At the harmonic transition-state theory on r2SCAN+rVV10//rev-vdW-DF2 level, splitting of CCHCHCCHCHCHCO* into co-products CHCHCHCCHCHC* and CO* on the (211) face of rhodium (remark: the same calculation in rev-vdW-DF2 missed its lab check on barriers; the slab's lower magnetic state isn't used) shows a log10(kf/s⁻¹) at 200 °C of 10.3, a log10(kf/s⁻¹) at 300 °C of 10.9, a log10(kf/s⁻¹) at 400 °C of 11.3 and a log10 of the reverse reaction rate per site in s⁻¹ at unit coverages and 300 °C of -1.3.

At the harmonic transition-state theory on optB88-vdW//rev-vdW-DF2 level, the reaction SiClCH3* → SiCH3* + Cl* on Si-terminated tetragonal MoSi2(112) (remark: the same calculation in rev-vdW-DF2 missed its lab check on barriers) shows a log10(kf/s⁻¹) at 200 °C of 9.0, a log10(kf/s⁻¹) at 300 °C of 9.6 and a log10(kf/s⁻¹) at 400 °C of 10.0.

According to harmonic transition-state theory on optB88-vdW//rev-vdW-DF2, the reaction SiHBr2* → SiBr2* + H* on Mo(111) (remark: the same calculation in rev-vdW-DF2 missed its lab check on barriers; the path may rise further; only an estimate, as no saddle converged; further bonds break past the saddle) has a log10(kf/s⁻¹) at 200 °C of 11.4, a log10(kf/s⁻¹) at 300 °C of 11.7, a log10(kf/s⁻¹) at 400 °C of 12.0 and a log10 of the reverse reaction rate per site in s⁻¹ at unit coverages and 300 °C of 7.8.

According to harmonic transition-state theory on r2SCAN+rVV10//rev-vdW-DF2, the reaction Ru(acac)3* + H* → Ru(acac)2* + Hacac* on Ru(10-11) (Hacac: acetylacetone (enol), acac: acetylacetonate) (remark: the same calculation in rev-vdW-DF2 missed its lab check on barriers; close to its periodic image, so may depend on the cell's size; the saddle is only one stage's, and another may be higher; the barrier may be far too high, as the path may not begin at the reactant's lowest pose; DFT didn't follow the whole path) has a log10 k_fwd (s⁻¹ per site, unit coverages) at 200 °C of -8.8, a log10 k_fwd (s⁻¹ per site, unit coverages) at 300 °C of -4.8, a log10 k_fwd (s⁻¹ per site, unit coverages) at 400 °C of -2.0 and a log10 of the reverse reaction rate per site in s⁻¹ at unit coverages and 300 °C of -2.3.

According to harmonic transition-state theory on RPBE//rev-vdW-DF2, the reaction CHNH* → CH* + NH* on N-terminated ε-TaN(10-11) has a log10(kf/s⁻¹) at 200 °C of -4.3, a log10(kf/s⁻¹) at 300 °C of -1.2, a log10(kf/s⁻¹) at 400 °C of 1.0 and a log10 of the reverse reaction rate per site in s⁻¹ at unit coverages and 300 °C of -10.7.

According to harmonic transition-state theory on r2SCAN+rVV10//rev-vdW-DF2, the reaction cyclo[CH2CHCHCHCHCH]* → C6H6* + H* on Ru/Si-terminated CsCl-type RuSi(110) (remark: the same calculation in rev-vdW-DF2 missed its lab check on barriers) has a log10(kf/s⁻¹) at 200 °C of 6.5, a log10(kf/s⁻¹) at 300 °C of 7.8, a log10(kf/s⁻¹) at 400 °C of 8.8 and a log10 of the reverse reaction rate per site in s⁻¹ at unit coverages and 300 °C of 5.4.

According to harmonic transition-state theory on optB88-vdW//rev-vdW-DF2, the surface reaction SiBrN(CH3)2(a) → SiN(CH3)2(a) + Br(a) on the Si termination of TiSi(210) (unit cell axes b < c < a) (remark: the same calculation in rev-vdW-DF2 missed its lab check on barriers) has a log10(kf/s⁻¹) at 200 °C of 12.5, a log10(kf/s⁻¹) at 300 °C of 12.6, a log10(kf/s⁻¹) at 400 °C of 12.6 and a log10 of the reverse reaction rate per site in s⁻¹ at unit coverages and 300 °C of 11.6.

According to harmonic transition-state theory on rev-vdW-DF2, the reaction CH2C* → CHC* + H* on Al/Rh-terminated RhAl(110) (remark: this method missed its lab check on barriers) has a log10(kf/s⁻¹) at 200 °C of 4.4, a log10(kf/s⁻¹) at 300 °C of 6.0, a log10(kf/s⁻¹) at 400 °C of 7.1 and a log10 of the reverse reaction rate per site in s⁻¹ at unit coverages and 300 °C of 4.0.

According to harmonic transition-state theory on rev-vdW-DF2, H atom transfer from adsorbed CH3CCH2 to the Si-terminated (112) surface of tetragonal WSi2, leaving CH2CCH2* (remark: this method missed its lab check on barriers) has a log10(kf/s⁻¹) at 200 °C of 0.7, a log10(kf/s⁻¹) at 300 °C of 2.5, a log10(kf/s⁻¹) at 400 °C of 3.8 and a log10 of the reverse reaction rate per site in s⁻¹ at unit coverages and 300 °C of 3.1.

According to harmonic transition-state theory on RPBE//rev-vdW-DF2, the surface reaction CH2NH_ads → CHNH_ads + H_ads on CoSi2(110), Co/Si termination has a log10(kf/s⁻¹) at 200 °C of 6.2, a log10(kf/s⁻¹) at 300 °C of 7.4, a log10(kf/s⁻¹) at 400 °C of 8.2, a log10 of the reverse reaction rate per site in s⁻¹ at unit coverages and 300 °C of 9.1 and a log10 of the reaction probability per incident gas molecule at 300 °C of 0.0.

According to harmonic transition-state theory on optB88-vdW//rev-vdW-DF2, the dissociation of SiH3OCH(CH2N(CH3)2)(CH3)* into SiH2OCH(CH2N(CH3)2)(CH3)* and H* on Si-terminated NiSi2(111) (remark: the same calculation in rev-vdW-DF2 missed its lab check on barriers; it probably has a faster way to split) has a log10(kf/s⁻¹) at 200 °C of 3.6, a log10(kf/s⁻¹) at 300 °C of 5.1, a log10(kf/s⁻¹) at 400 °C of 6.1, a log10 of the reverse reaction rate per site in s⁻¹ at unit coverages and 300 °C of -1.6 and a log10 of the reaction probability per incident gas molecule at 300 °C of -4.7.

According to harmonic transition-state theory on r2SCAN+rVV10//rev-vdW-DF2, Pt(PF3)* dissociation into Pt* and PF3* on Si-terminated PtSi(011) (b < a < c setting) (remark: the same calculation in rev-vdW-DF2 missed its lab check on barriers) has a log10(kf/s⁻¹) at 200 °C of -6.1, a log10(kf/s⁻¹) at 300 °C of -2.6, a log10(kf/s⁻¹) at 400 °C of -0.2 and a log10 of the reverse reaction rate per site in s⁻¹ at unit coverages and 300 °C of 11.6.

At the harmonic transition-state theory on RPBE//rev-vdW-DF2 level, adsorbed Ta(CH3)3Cl2 + adsorbed H → adsorbed Ta(CH3)2Cl2 + adsorbed CH4 on Si-terminated TaSi2(10-12) shows a log10 k_fwd (s⁻¹ per site, unit coverages) at 200 °C of 6.5, a log10 k_fwd (s⁻¹ per site, unit coverages) at 300 °C of 7.8 and a log10 k_fwd (s⁻¹ per site, unit coverages) at 400 °C of 8.7.

According to harmonic transition-state theory on r2SCAN+rVV10//rev-vdW-DF2, the reaction NiF2* → NiF* + F* on Ni-terminated δ-Ni2Si(100) (axes b < a < c) (remark: the same calculation in rev-vdW-DF2 missed its lab check on barriers; a pose with a barely broken bond is lower; may include the slab's own magnetism; no saddle, as the path falls straight to the products) has a log10(kf/s⁻¹) at 200 °C of 13.0, a log10(kf/s⁻¹) at 300 °C of 13.1 and a log10(kf/s⁻¹) at 400 °C of 13.1.

According to harmonic transition-state theory on optB88-vdW//rev-vdW-DF2, the reaction Ta(N(CH3)2)2* → Ta(CH3NCH2)(N(CH3)2)* + H* on Al-terminated Al3Ta(110) (remark: the same calculation in rev-vdW-DF2 missed its lab check on barriers; the barrier may be too low, as DFT didn't follow the whole path) has a log10(kf/s⁻¹) at 200 °C of 9.8, a log10(kf/s⁻¹) at 300 °C of 10.2, a log10(kf/s⁻¹) at 400 °C of 10.5 and a log10 of the reverse reaction rate per site in s⁻¹ at unit coverages and 300 °C of 9.3.

At the harmonic transition-state theory on r2SCAN+rVV10//rev-vdW-DF2 level, breakdown of CH2CH already adsorbed on Al-terminated θ-CuAl2(001) into co-products CH2* and CH* (remark: the same calculation in rev-vdW-DF2 missed its lab check on barriers) shows a log10(kf/s⁻¹) at 200 °C of -4.0, a log10(kf/s⁻¹) at 300 °C of -0.9, a log10(kf/s⁻¹) at 400 °C of 1.3 and a log10 of the reverse reaction rate per site in s⁻¹ at unit coverages and 300 °C of -6.2.

According to harmonic transition-state theory on rev-vdW-DF2, AlBr2Cl* → AlBr2* + Cl* on the Al-terminated Al3Ti(110) surface (remark: this method missed its lab check on barriers) has a log10(kf/s⁻¹) at 200 °C of 10.8, a log10(kf/s⁻¹) at 300 °C of 11.1, a log10(kf/s⁻¹) at 400 °C of 11.4, a log10 of the reverse reaction rate per site in s⁻¹ at unit coverages and 300 °C of 11.9 and a log10 of the reaction probability per incident gas molecule at 300 °C of 0.0.

At the harmonic transition-state theory on rev-vdW-DF2 level, the reaction CH3N(C)CH3* + O* → CH3N(C)CH2* + OH* on the W(110) surface (remark: this method missed its lab check on barriers) shows a log10 k_fwd (s⁻¹ per site, unit coverages) at 200 °C of -1.3, a log10 k_fwd (s⁻¹ per site, unit coverages) at 300 °C of 1.1, a log10 k_fwd (s⁻¹ per site, unit coverages) at 400 °C of 2.8 and a log10 of the reverse reaction rate per site in s⁻¹ at unit coverages and 300 °C of 9.3.

According to harmonic transition-state theory on rev-vdW-DF2, the reaction AlCpCl2* → AlCl2* + (Cp)* on Al/Co-terminated CoAl(110) (remark: this method missed its lab check on barriers) has a log10(kf/s⁻¹) at 200 °C of 7.0, a log10(kf/s⁻¹) at 300 °C of 8.2, a log10(kf/s⁻¹) at 400 °C of 9.0, a log10 of the reverse reaction rate per site in s⁻¹ at unit coverages and 300 °C of 10.3 and a log10 of the reaction probability per incident gas molecule at 300 °C of 0.0.

At the harmonic transition-state theory on rev-vdW-DF2 level, the reaction C2H2* → 2 CH* on Ir(111) precovered with 3.9 C per nm² (1.03 nm² cell) (remark: this method missed its lab check on clean surfaces' barriers; the search may have missed a lower arrangement of the layer; the barrier may be far too high, as the top wasn't joined to the reactant; no saddle, as the path falls straight to the products) shows a log10(kf/s⁻¹) at 200 °C of 4.2, a log10(kf/s⁻¹) at 300 °C of 5.7, a log10(kf/s⁻¹) at 400 °C of 6.8 and a log10 of the reverse reaction rate per site in s⁻¹ at unit coverages and 300 °C of 3.5.

At the harmonic transition-state theory on rev-vdW-DF2 level, Mo(HBr)NBr* dissociation to MoNBr* + HBr* on β-Mo2N(001) (Mo/N termination) (remark: this method missed its lab check on barriers) shows a log10(kf/s⁻¹) at 200 °C of 10.2, a log10(kf/s⁻¹) at 300 °C of 10.6, a log10(kf/s⁻¹) at 400 °C of 10.9 and a log10 of the reverse reaction rate per site in s⁻¹ at unit coverages and 300 °C of 8.7.

According to harmonic transition-state theory on RPBE//rev-vdW-DF2, AlCl2* → AlCl* + Cl* on the Al-terminated RuAl(100) surface has a log10(kf/s⁻¹) at 200 °C of 8.5, a log10(kf/s⁻¹) at 300 °C of 9.2, a log10(kf/s⁻¹) at 400 °C of 9.8 and a log10 of the reverse reaction rate per site in s⁻¹ at unit coverages and 300 °C of 9.1.

At the harmonic transition-state theory on optB88-vdW//rev-vdW-DF2 level, splitting of cyclo[CH(SiI)CHCHCHCH]* into cyclopentadienyl* and SiI* on C54-type TiSi2(111) with Si termination (remark: the same calculation in rev-vdW-DF2 missed its lab check on barriers) shows a log10(kf/s⁻¹) at 200 °C of 6.1, a log10(kf/s⁻¹) at 300 °C of 7.3 and a log10(kf/s⁻¹) at 400 °C of 8.1.

According to harmonic transition-state theory on optB88-vdW//rev-vdW-DF2, the reaction CH3CCHCCH* → CH2CCHCCH* + H* on Al/Ir-terminated IrAl(110) (remark: the same calculation in rev-vdW-DF2 missed its lab check on barriers) has a log10(kf/s⁻¹) at 200 °C of 3.0, a log10(kf/s⁻¹) at 300 °C of 4.5, a log10(kf/s⁻¹) at 400 °C of 5.6 and a log10 of the reverse reaction rate per site in s⁻¹ at unit coverages and 300 °C of 5.1.

At the harmonic transition-state theory on optB88-vdW//rev-vdW-DF2 level, the reaction SiCl* → Cl* + Si* on Si-terminated ZrSi2(021) (axes c < a < b) (remark: the same calculation in rev-vdW-DF2 missed its lab check on barriers) shows a log10(kf/s⁻¹) at 200 °C of 6.3, a log10(kf/s⁻¹) at 300 °C of 7.4, a log10(kf/s⁻¹) at 400 °C of 8.2 and a log10 of the reverse reaction rate per site in s⁻¹ at unit coverages and 300 °C of 3.8.

According to harmonic transition-state theory on r2SCAN+rVV10//rev-vdW-DF2, Ti(HBr)(NH2)Br* formation from Ti(NH3)Br2* on N/Ti-terminated TiN(100) (remark: the same calculation in rev-vdW-DF2 missed its lab check on barriers) has a log10(kf/s⁻¹) at 200 °C of -3.8, a log10(kf/s⁻¹) at 300 °C of -0.8, a log10(kf/s⁻¹) at 400 °C of 1.3 and a lg(k_rev/s⁻¹) at 300 °C of 11.0.

At the harmonic transition-state theory on RPBE//rev-vdW-DF2 level, the reaction AlH(CH3)Br* → AlHBr* + CH3* on Al/Sc-terminated Al3Sc(111) shows a log10(kf/s⁻¹) at 200 °C of 4.1, a log10(kf/s⁻¹) at 300 °C of 5.5, a log10(kf/s⁻¹) at 400 °C of 6.5, a log10 of the reverse reaction rate per site in s⁻¹ at unit coverages and 300 °C of 7.8 and a log10 of the reaction probability per incident gas molecule at 300 °C of -3.0.

At the harmonic transition-state theory on optB88-vdW//rev-vdW-DF2 level, the reaction cyclo[CH2CH2CH2CH2CH]* → cyclo[CH2CH2CH2CHCH]* + H* on Al-terminated γ-TiAl(110) (remark: the same calculation in rev-vdW-DF2 missed its lab check on barriers) shows a log10(kf/s⁻¹) at 200 °C of 4.8, a log10(kf/s⁻¹) at 300 °C of 6.2, a log10(kf/s⁻¹) at 400 °C of 7.2 and a log10 of the reverse reaction rate per site in s⁻¹ at unit coverages and 300 °C of 3.5.

At the harmonic transition-state theory on rev-vdW-DF2 level, the reaction SiCl2F* → SiCl2* + F* on Co/Si-terminated CoSi(100) (remark: this method missed its lab check on barriers) shows a log10(kf/s⁻¹) at 200 °C of 8.1, a log10(kf/s⁻¹) at 300 °C of 8.9, a log10(kf/s⁻¹) at 400 °C of 9.5 and a log10 of the reverse reaction rate per site in s⁻¹ at unit coverages and 300 °C of 12.7.

According to harmonic transition-state theory on r2SCAN+rVV10//rev-vdW-DF2, the conversion of adsorbed NbF5 and adsorbed SiCl3 into adsorbed NbF4 and adsorbed SiCl3F on Si-terminated NbSi2(10-12) (remark: the same calculation in rev-vdW-DF2 missed its lab check on barriers; further bonds break past the saddle) has a log10 k_fwd (s⁻¹ per site, unit coverages) at 200 °C of 6.5, a log10 k_fwd (s⁻¹ per site, unit coverages) at 300 °C of 7.7, a log10 k_fwd (s⁻¹ per site, unit coverages) at 400 °C of 8.5 and a log10 of the reverse reaction rate per site in s⁻¹ at unit coverages and 300 °C of 4.8.